Computed values

With GFN1-xTB (tight binding), we obtain for InGaAl5As7 (indium gallium aluminum arsenide) (Cm, No. 8) (-1% uniaxial strain along [010]) an energy relative to the unstrained cell of 0.467 meV/atom and a uniaxial stress, positive in tension of -0.685 GPa.
Calculations on Mn3InO6 (manganese indium oxide) (R3, No. 146) with PBEsol (remark: not the ground state) yield a density of 5.889 g/cm³, a mean distance to the nearest neighbour of 1.985 Å, a lattice constant a of 5.157 Å, a lattice constant c of 13.80 Å and a mean distance from the Mn site to its 6 nearest neighbours of 2.020 Å.